First-principles data

formula & space group & method & result \\
\hline
K$_{2}$Ti$_{5}$O$_{8}$N$_{2}$ & C2/m & r2SCAN+rVV10 & formation energy -2.81 eV atom⁻¹ \\
LiLaTa$_{2}$O$_{7}$ (lithium lanthanum tantalum oxide) & I-4m2 & DFT-r2SCAN & theoretical density 6.93 g/cc; energy relative to competing phases 75 meV per atom; cohesive energy E$_{c}$ 6.94 eV atom⁻¹ \\
Zn$_{2}$B$_{2}$O$_{5}$ & C2 & DFT-HSE06 & computed band gap 5.26 eV \\
Sr3MgTa2O9 & P-3m1 & DFT-HSE06 & computed band gap 4.87 eV \\
K2CuInP2 & Ibam & DFT-HSE06 & computed band gap 1.04 eV \\
NaAg3Bi2O6 & C2/c & DD-r2SCANH with spin-orbit coupling & computed band gap 2.24 eV \\
Na2BaWO5 & Ama2 & DFT-HSE06 & computed band gap 4.79 eV \\
NbSeI & R3m & r2SCAN+rVV10 & theoretical density 6.23 g/cc; energy relative to competing phases -27 meV per atom; cohesive energy E$_{c}$ 4.56 eV atom⁻¹ \\
MnCrIr$_{2}$O$_{5}$F$_{3}$ & Pmn2$_{1}$ & r2SCAN+U & elastic shear modulus 71 GPa; elastic modulus 189 GPa \\
elpasolite Cs$_{2}$NaYBr$_{6}$ & Fm-3m & DD-r2SCANH with spin-orbit coupling & DD-r²SCANH E$_{g}$(min. direct) − E$_{g}$(fundamental) 0.00 eV \\
P2TeO7 & P21 & DFT-r2SCAN & magnetization M 0.00 μ_B/atom \\
TiGeTe$_{2}$Se & Pnma & DFT-HSE06 & computed minimum direct band gap 0.47 eV \\